| Formula | Symmetry | System | Theory | Result |
|---|---|---|---|---|
| tetragonal strontium magnesium molybdenum oxide | - | - | r2SCAN | lattice vibrational free energy at 50 K 62 meV/atom; lattice vibrational free energy at 100 K 60 meV/atom; lattice vibrational free energy at 200 K 49 meV/atom; lattice vibrational free energy at 298 K 31 meV/atom; lattice vibrational free energy at 600 K -63 meV/atom; lattice vibrational free energy at 1000 K -243 meV/atom |
| CrPS4 | P-1 | - | r²SCAN+rVV10 | root-mean-square displacement of Cr along one axis at 0 K 0.046 angstrom; root-mean-square displacement of P along one axis at 0 K 0.049 angstrom; root-mean-square displacement of S along one axis at 0 K 0.056 angstrom |
| Ba4OSe3 | Pmm2 | - | HSE06 | high-frequency dielectric constant 4.46; refraction index 2.11; birefringence δ 0.004; below-gap reflectance 0.128; optical polarizability 33.7 Å³ per formula unit |
| orthorhombic calcium hafnium oxide | Pnma, orthorhombic | - | r2SCAN | dω_max/dP 4.6 cm-1/GPa; mode Grüneisen parameter γ(ω$_{max}$) 0.99; minimum mode Grüneisen parameter for frequencies at or above 50 cm-1 0.32; bulk modulus (K) 170 GPa |
| TaMoN | P4/nmm | holes | HSE06 + spin-orbit coupling | maximum S²σ/τ at 300 K 0.30 ×10¹⁰ W/(m K² s); maximum S²σ/τ at 600 K 2.0 ×10¹⁰ W/(m K² s); maximum S²σ/τ at 900 K 4.9 ×10¹⁰ W/(m K² s) |
| TbAl3(BO3)4 | R32 | at 600 K | r2SCAN | third-order force as a percentage of the second-order force for classical thermal displacements 16; percentage share of four-phonon interactions in the scattering of heat-conducting phonons 15; coherences' conductivity κ$_C$ as a percentage of total lattice thermal conductivity 21 |
| orthorhombic Sr$_5$Ga$_2$N$_4$ | Cmce, orthorhombic | T/K = 300 | r2SCAN | third-order force as a percentage of the second-order force for classical thermal displacements 21; percentage share of four-phonon interactions in the scattering of heat-conducting phonons 9; coherences' conductivity κ$_C$ as a percentage of total lattice thermal conductivity 8 |
| orthorhombic CaB$_2$S$_4$ | Cccm, orthorhombic | T/K = 300 | r2SCAN | frequency at 50% cumulative lattice thermal conductivity for 100 nm grains 141 1/cm; frequency at 90% cumulative lattice thermal conductivity for 100 nm grains 286 1/cm |